cleavage of bromine from surface-bound SiBrCl, with SiCl and Br both staying adsorbed, on TaSi2(10-12) terminated by silicon was studied in harmonic transition-state theory on optB88-vdW//rev-vdW-DF2 (remark: the same calculation in rev-vdW-DF2 missed its lab check on barriers), where its log10 of the forward rate constant in s⁻¹ at 200 °C equals 10.7, its log10 of the forward rate constant in s⁻¹ at 300 °C equals 11.1, its log10 of the forward rate constant in s⁻¹ at 400 °C equals 11.3 and its log₁₀(k_−1/s⁻¹), reverse step, per site with θ = 1 for each reacting adsorbate, T = 300 °C equals 5.1.
the reaction Co(Me-amd)* → Co(CH3NC(CH3)NCH2)* + H* on Al/Co-terminated CoAl(110) (Me-amd: N,N'-dimethylacetamidinate) was studied in harmonic transition-state theory on RPBE//rev-vdW-DF2 (remark: the program warned about an electronic state), where its log₁₀(k_−1/s⁻¹), reverse step, per site with θ = 1 for each reacting adsorbate, T = 300 °C equals 3.2.
A surface Hf atom (bonded to 6 O, and to N of the adsorbate; 1.5 Å below the adsorbate-free surface's top heavy atom) beside intact adsorbed ZrCp(NMe2)3 on HfO2(-111) (monoclinic, hydroxylated, 2.3 terminal OH nm⁻² + 2.3 bridging OH nm⁻²) (at a coverage of 0.76/nm²) was studied in r²SCAN+rVV10, where its shortest Hf–O bond equals 2.07 Å, its max. Hf-O bond distance equals 2.21 Å and its surface–adsorbate Hf–N bond length equals 2.41 Å.
The antiphase boundary with (110) as its boundary plane in CdTe (cadmium(II) telluride) (space group F-43m, cubic) (after in-plane translation away from the ideal configuration, under 2% in-plane biaxial compression) was studied in r²SCAN, where its expansion normal to the fault plane equals 0.118 Å.
an isolated neutral Co–Re atom pair (lowest state found, E(AB) − E(A) − E(B)) was studied in scalar-relativistic CCSD(T) (remark: not checked against measurements), where its pair potential V(r) at r = 0.3 Å equals 11010.9 eV and its pair potential V(r) at r = 0.35 Å equals 7268.5 eV.
AlMe3 adsorbed on Si(100)-(2×1), with one OH and one H on each dimer, and every OH on the same side of the row (molecular adsorption, coverage 0.85 nm⁻²) was studied in ωB97M-V//r²SCAN+rVV10 (remark: not checked against measurements; at best metastable, as a reacted form is lower in r2SCAN+rVV10), where its adsorption energy referenced to half a gas-phase Al2Me6 dimer equals -0.86 eV.
Within r²SCAN+rVV10, a Cl atom (in ClH2OSi; bonded to Si; accepting an H bond from O) of the adsorbed product of the step O-SiHCl2* + H2O → O-SiHCl(OH)* + HCl (earlier: SiHCl3 binds at O-H and loses Cl as HCl) on amorphous SiO2 bearing 4.1 OH groups per square nanometer (at a coverage of 0.69/nm²) (remark: one small patch, and a learned potential made the glass; the surface is metastable, as it has a lower form; the product may have lower forms) is found to have a r(Cl-Si) of 2.07 Å, a H···acceptor distance of the hydrogen bond accepted from O of 2.25 Å and a height z (z = 0 at the top heavy atom of the adsorbate-free surface) of 0.3 Å.
Within transition-state theory on optB88-vdW//r²SCAN+rVV10 (no better than guessing on published processes), the initial uptake of bis(2,4-dimethylpentadienyl)ruthenium with no inhibitor on bare C54-TiSi2(001) versus amorphous SiO2 with 4.1 OH per nm² (precursor at 10 Pa) (remark: r2SCAN+rVV10 missed its lab check on sticking probabilities; first steps on ideal surfaces, not a film's selectivity; one patch of a glass that a learned potential made; the limits are for a further step that takes 1 s or no time; the slab has a lower form; this approach missed its lab check on selectivity; uptake on SiO2 is rough; uptake on TiSi2(001) may be too high) is found to have a lower bound of log10 of the TiSi2(001)-to-SiO2 uptake-rate ratio at 150 °C of 0.0 and an upper limit of log10 of the uptake rate on TiSi2(001) over that on SiO2 at 150 °C of 6.0.
Within r²SCAN with HSE06 band edges, W on Al's site in zinc-blende AlAs (space group F-43m) (in the growth that favours it most, with chemical potentials relative to the elements of 0 eV for W and -1.09 eV for Al) (remark: not checked against measurements) is found to have an E_form at the VBM (q = +3) of 2.13 eV, an E_form at the VBM (q = +2) of 1.74 eV, an E_form at the VBM (q = +1) of 1.69 eV, an E_form at the VBM (q = 0) of 3.17 eV, an E_form at the VBM (q = -1) of 5.23 eV and a defect formation enthalpy with the Fermi energy at midgap of 2.73 eV.
Ru(acac)2(CO)2 adsorbed on Ru(0001) precovered with 1.3 acac per nm² (1.59 nm² cell, acac: acetylacetonate) was studied in RPBE//rev-vdW-DF2 (remark: the same calculation in rev-vdW-DF2 missed its lab check on clean surfaces), where its adsorbate binding energy (negative = attractive) equals 0.96 eV and its change in E_ads with respect to the pristine surface (positive = less strongly bound) equals 0.44 eV.
the (433) twin/matrix interface in β-Sn was studied in r²SCAN (remark: this method missed its lab check; r2SCAN puts another bulk phase lower; a lower structure may exist; may depend on the cell's size; the boundary is a wide layer; sensitive to the k-points), where its grain-boundary energy, γGB equals 0.246 J/m^2 and its excess volume per unit area equals 0.28 Å.
Tricarbonyl(trimethylenemethane)ruthenium adsorbed on a full inhibitor layer of N,N-dimethylaniline (bound by PhNMe2 → C8H10N* + ½ H2; 2.2 per nm²), less one molecule per cell, on clean TiN(100) (simulation cell cross-section 1.78 nm²) was studied in transition-state theory on rev-vdW-DF2//r²SCAN+rVV10 (remark: not checked against measurements; its electronic state is in doubt; with estimated vibrations), where its Arrhenius parameter Ea of molecular desorption at 250 °C equals 0.82 eV, its log10 of the molecular desorption rate constant in s⁻¹ at 150 °C equals 9.6, its log10 of the molecular desorption rate constant in s⁻¹ at 250 °C equals 11.5 and its log10 of the molecular desorption rate constant in s⁻¹ at 350 °C equals 12.7.
Within scalar-relativistic ωB97M-V, an isolated neutral Ba–Os atom pair (lowest state found, E(AB) − E(A) − E(B)) (remark: not checked against measurements; lacks spin-orbit coupling, which matters here) is found to have a pair potential V(r) at r = 2 Å of 0.221 eV and a pair potential V(r) at r = 2.2 Å of -1.278 eV.
Within GGA-PBEsol, Ca-doped polar orthorhombic HfO2 (Pca2₁) with Ca on 3.12% of cation sites and charge-compensating vacancies on 1.56% of O sites ((001)-oriented film at -1% epitaxial strain, biaxial, one Hf31CaO63 special quasirandom structure, uniform switching in which polar layers become spacers and vice versa) (remark: not checked against measurements) is found to have a polarization reversal barrier of 73.6 meV per formula unit, an energy difference between the reversed and initial states at fixed dopant positions of 21.2 meV per formula unit and a Psp (half the switching charge along c) of 53.2 μC/cm2.
Within HSE06 on r²SCAN+rVV10 geometries, aluminum–gallium co-doped tetragonal Hf0.5Zr0.5O2 (P42/nmc), on 3.12% and 3.12% of cation sites respectively, with 1.56% of O sites vacant as compensation (zero pressure, one Hf15Zr15AlGaO63 SQS) (remark: the same calculation in r2SCAN+rVV10 missed its lab check) is found to have a relative energy with respect to the ferroelectric Pca2_1 phase of 12.8 meV per formula unit.
gaseous SnF2(NH2) (name: amidodifluorotin) was studied in CCSD(T)//ωB97X-D3(BJ) (remark: not checked against measurements), where its vertical IP equals 9.47 eV, its EA_v equals 2.66 eV, its adiabatic electron affinity (AEA) equals 3.27 eV and its anion vertical electron detachment energy (VEDE) equals 3.88 eV.